HSE06 ΔSCF on r2SCAN+rVV10 geometries gives an O atom (bonded to H and C, and to Zn of the surface; donating an H bond to O) of intact adsorbed MeOH on pristine surface of amorphous InGaZnO4 (surface coverage 0.86 nm⁻²) (remark: not checked against measurements; one small patch, and a learned potential made the glass) an O 1s XPS chemical shift referenced to gaseous methanol (O bonded to H and C) of 0.04 eV.